polar orthorhombic (Pca21) HfO2 with Mg on 6.25% of the cation sites and compensating vacancies on 3.12% of the O sites, (001) film at -2% biaxial strain, one quasi-random Hf30Mg2O62 cell, single domain, axis 1 the long one and 3 along the polarization as counted from fluorite by LDA (remark: not checked against measurements) → clamped-film piezoelectric coefficient d$_{33}$,f along the film normal -0.05 pm/V